Calculated properties

GGA-PBEsol run on Ra₈Hg₄Sn₃Bi(111) slab (Pm-3m) finished: E_surf = 0.43 J/m²
r²SCAN run on SrCa₂Co₃N₃ (Cmmm) finished: cell volume per atom = 15.8 Å^3/atom
r2SCAN+rVV10 with independent particles and HSE06's gap, at long wavelengths run on Zn₂SnS₂Cl₄ (P-4m2) finished: long-wavelength birefringence in the independent-particle approximation = 0.015, long-wavelength refractive index (IPA) = 1.99
r²SCAN run on Ba₂Os₃IrB₄ (P-4m2) finished: B_0 = 104 GPa
r2SCAN, quasi-harmonic to first order run on GdTa7O19 (P-6c2) finished: α_V/3 at room temperature (r2SCAN) = 5.7 ppm/°C, r²SCAN mean coefficient of linear thermal expansion (CLTE) between 300 and 1000 K = 6.8 ppm/°C, mode-averaged Grüneisen parameter at room temperature calculated with the r²SCAN functional = 1.37, r2SCAN thermal pressure coefficient at room temperature = 3.42 MPa/K
Boltzmann equation in r2SCAN run on half-Heusler ZrPtSn, temperature: 300 finished: directionally averaged lattice contribution to the thermal conductivity at room temperature (DFT, r2SCAN) = 16.7 W m-1 K-1, smallest eigenvalue of the κ_L tensor at room temperature (r2SCAN-BTE) = 16.74 W m-1 K-1, κ_L anisotropy (max/min) at room temperature from the r²SCAN phonon BTE = 1.00, r2SCAN Boltzmann-equation mean phonon linewidth relative to frequency at room temperature = 0.35 %, proportion of κ_L due to wave-like phonon tunnelling at room temperature (Boltzmann equation, r2SCAN) = 0.39 %
r²SCAN run on TiOF (Pmn2₁) finished: B_0 = 153 GPa
HSE06 run on Bi₂MgTiO₆ (R3) finished: magnetic moment = 0.00 μ_B/atom
G0W0 from r2SCAN (with r2SCAN's spin-orbit coupling added) run on wurtzite AlSb finished: calculated smallest direct gap from G0W0 with spin-orbit coupling = 1.69 eV, calculated G0W0+SOC direct–fundamental gap difference = 0.00 eV
r²SCAN run on monoclinic ZrO₂(111) slab finished: E_surf = 1.35 J/m²; vs lab value: ZrO2 (monoclinic, P21/c): mean surface energy = 1.9 J/m² (surface enthalpy, derived from experimental data)
r²SCAN run on MgZnSi₂P₄ (Pc) finished: e-ph coupling parameter for 0.1 doped holes per atom using the r²SCAN functional = 0.74, logarithmic average phonon frequency ω_log at 0.1 holes per atom in r2SCAN = 18.8 meV, superconducting T_c from an anisotropic r2SCAN calculation at a hole concentration of 0.1 per atom = 8.9 K, r2SCAN superconducting transition temperature at a doping of 0.1 holes per atom = 8.0 K
HSE06 run on PdSi2O5 (Pnma) finished: heat of formation = -2.26 eV per atom